Formula  Space group  Theory  Permittivity at 633 nm (ε1)  Permittivity at 633 nm (ε2)
Gd3CoNi  C2/m, #12  r2SCAN meta-GGA  -1.1  18
InBi  Immm, #71  r²SCAN+rVV10  -29  39
Ba4Pd3Zn  Pmm2, #25  r2SCAN meta-GGA  -0.27  11
Ti3PdN  Pm-3m, #221  r2SCAN meta-GGA  -1.0  20
CaIn2SnTe4  P2/m, #10  r²SCAN+rVV10  12  23
Zr2Fe2Ir2GaAl  P-4m2, #115  r2SCAN meta-GGA  7.9  12
Ir4AlB3  Pmmm  r2SCAN meta-GGA  5.9  14
La2MgIn  Fm-3m  r2SCAN meta-GGA  -2.0  22
LaIr2B2  Fddd  r2SCAN meta-GGA  9.9  9.1
C40 TaGe2  P6_422, #181  r2SCAN meta-GGA  23  28
Sc2V4Si3C3  C2/c  r2SCAN meta-GGA  0.82  18
Pt2VGa  P4/mmm  r2SCAN meta-GGA  7.7  23
Ta2Ru3Ga  P4/mmm, #123  r2SCAN meta-GGA  16  21
Pd7AgTe2  I4/mmm, #139  r2SCAN meta-GGA  -4.2  21
CaPdGaGe2  I4mm, #107  r2SCAN meta-GGA  -11  9.7
Sc8RhIn3  P6_3mc, #186  r2SCAN meta-GGA  -0.63  19